Simulation summary

Within DFT (r2SCAN), tetragonal SnGeSi2 (I-42d) is found to have a calculated density of 4.26 g/cm3, a formation energy with respect to competing phases of 100 meV/atom and a cohesive energy of 4.01 eV per atom.
tetragonal La2EuZnO5 (I4/mcm) was studied in DFT (r2SCAN), where its calculated density equals 7.22 g/cm3 and its cohesive energy equals 5.87 eV per atom.
Within r2SCAN+rVV10, Cs3Li2SiSe2 (P-42m) is found to have a calculated density of 3.98 g/cm3, a formation energy with respect to competing phases of 37 meV/atom and a cohesive energy of 3.04 eV per atom.
As measured, H2Si2O3 (R-3) has a density of 1.88 g/cm³ (293 K). Within r2SCAN+D4, orthorhombic H2Si2O3 (hydrogen silsesquioxane) (Ccc2) is found to have a calculated density of 1.92 g/cm3 and a formation energy with respect to competing phases of 34 meV/atom.
Within DFT (r2SCAN), PdZr8As4Te8 (R-3m) is found to have a calculated density of 6.74 g/cm3, a formation energy with respect to competing phases of 21 meV/atom, a cohesive energy of 4.90 eV per atom and a DOS(EF) of 0.42 per eV per atom.
Within r2SCAN+rVV10, Ag2WS4 (I-42m) is found to have a calculated density of 5.23 g/cm3, a formation energy with respect to competing phases of 106 meV/atom and a cohesive energy of 4.21 eV per atom.
Within DFT (r2SCAN), orthorhombic BaCu5Si3 (Cmcm) is found to have a calculated density of 6.21 g/cm3, a formation energy with respect to competing phases of 34 meV/atom, a cohesive energy of 4.17 eV per atom and a DOS(EF) of 0.34 per eV per atom.
monoclinic Hf29TiO32N18 (Cm) was studied in DFT (r2SCAN), where its calculated density equals 8.97 g/cm3 and its formation energy with respect to competing phases equals 33 meV/atom.
orthorhombic AlVO4 (aluminum vanadate) (Cmcm) was studied in DFT (r2SCAN), where its calculated density equals 3.65 g/cm3, its formation energy with respect to competing phases equals 21 meV/atom and its cohesive energy equals 6.11 eV per atom.
Within DFT (r2SCAN), rhombohedral NiPt2 (R-3m) is found to have a calculated density of 17.54 g/cm3, a formation energy with respect to competing phases of 11 meV/atom, a cohesive energy of 5.46 eV per atom and a DOS(EF) of 0.49 per eV per atom.
Within DFT (r2SCAN), Heusler Co2FeGe is found to have a calculated density of 8.82 g/cm3, a formation energy with respect to competing phases of -23 meV/atom, a cohesive energy of 4.70 eV per atom and a DOS(EF) of 0.15 per eV per atom.
BeCO3 (R-3c) was studied in DFT (r2SCAN), where its calculated density equals 3.21 g/cm3, its formation energy with respect to competing phases equals 272 meV/atom and its cohesive energy equals 5.78 eV per atom.
triclinic Zn2Ga2S5 (P1) was studied in DFT (r2SCAN), where its calculated density equals 3.85 g/cm3 and its cohesive energy equals 3.47 eV per atom.
orthorhombic CaIr2Sn (Cmcm) was studied in DFT (r2SCAN), where its calculated density equals 11.39 g/cm3, its cohesive energy equals 5.23 eV per atom and its DOS(EF) equals 0.567 per eV per atom.
Within r2SCAN+rVV10, rhombohedral LuAg3Sb2S6 (R3) is found to have a calculated density of 5.03 g/cm3 and a cohesive energy of 3.79 eV per atom.
Within DFT (r2SCAN), triclinic GdAl31O48 (P1) is found to have a calculated density of 4.30 g/cm3, a formation energy with respect to competing phases of 132 meV/atom and a cohesive energy of 6.34 eV per atom.
Within DFT (r2SCAN), orthorhombic ZrHg2Al5 (Pmma) is found to have a calculated density of 6.74 g/cm3, a formation energy with respect to competing phases of 111 meV/atom, a cohesive energy of 3.22 eV per atom and a DOS(EF) of 0.39 per eV per atom.
Within r2SCAN+rVV10, Mg3W4Se4S4Cl6 (P-3) is found to have a calculated density of 5.48 g/cm3, a formation energy with respect to competing phases of 12 meV/atom and a cohesive energy of 4.70 eV per atom.
Within DFT (r2SCAN), hexagonal LiTiSi (P63/mmc) is found to have a calculated density of 3.11 g/cm3, a formation energy with respect to competing phases of 176 meV/atom, a cohesive energy of 4.04 eV per atom and a DOS(EF) of 0.44 per eV per atom.
Cd(OH)Cl (R-3m) was studied in HSE06+D3, where its calculated density equals 4.47 g/cm3.
monoclinic P2Te3 (P21/c) was studied in r2SCAN+rVV10, where its calculated density equals 4.97 g/cm3, its formation energy with respect to competing phases equals 125 meV/atom and its cohesive energy equals 2.80 eV per atom.
Within DFT (r2SCAN), SrMg2I6 (P-31m) is found to have a calculated density of 4.26 g/cm3, a formation energy with respect to competing phases of 42 meV/atom and a cohesive energy of 2.85 eV per atom.
tetragonal Hf2TaN2 (P4/nmm) was studied in DFT (r2SCAN), where its calculated density equals 14.39 g/cm3, its formation energy with respect to competing phases equals 17 meV/atom, its cohesive energy equals 7.57 eV per atom and its DOS(EF) equals 0.32 per eV per atom.
cubic Ga7As5Se3 (P213) was studied in r2SCAN+rVV10, where its calculated density equals 5.25 g/cm3, its formation energy with respect to competing phases equals 12 meV/atom and its cohesive energy equals 3.49 eV per atom.